First-principles data

adsorbate-free InSb(110), reaction Zn(C2H5)2(g) → ZnC2H5* + C2H5* (dissociative adsorption; ZnC2H5 goes to the Sb atom and C2H5 to the In atom) at two bonded surface atoms (bare In and bare Sb), surface supercell of 1.80 nm²; r2SCAN+rVV10; TS distance between the Zn and Sb atoms that become bonded 2.66 Å; TS distance between the C and In atoms that become bonded 2.31 Å; d(Zn–C) at the TS (bond cleaved) 2.49 Å; lower-bound estimate of the transition structure's imaginary frequency 63 cm⁻¹